1. H interstitial near the amorphous HfO2/monolayer WSe2 interface, 0.3 Å from interface 1 on the monolayer WSe2 side, q = +1: bonded to 1 O, q = -1: bonded to 1 Hf: HSE06+D3(BJ) (remark: one site in one model; one charge is only metastable; this method missed its lab check) ε(+1/0) − E_VBM (monolayer WSe2) 3.19 eV, (+1/0) thermodynamic charge transition level referenced to the conduction-band minimum of monolayer WSe2, positive downward -1.44 eV, Fermi level above the amorphous HfO2 VBM at which charge states +1 and 0 have equal formation energy 5.55 eV, separation between the amorphous HfO2 conduction-band edge and the +1/0 trap level, E_C − E_t 0.00 eV, ε(0/-1) − E_VBM (monolayer WSe2) -0.01 eV, (0/-1) thermodynamic charge transition level referenced to the conduction-band minimum of monolayer WSe2, positive downward 1.76 eV
2. O vacancy near the interface of amorphous Al2O3 on single-layer WSe2, 2.1 Å deep in the a-Al2O3 layer measured from interface 2, bonded to 3 Al: r²SCAN+rVV10 (remark: one site in one model; one charge is only metastable; the same calculation in HSE06 missed its lab check) ε(+1/0) − E_VBM (monolayer WSe2) -0.56 eV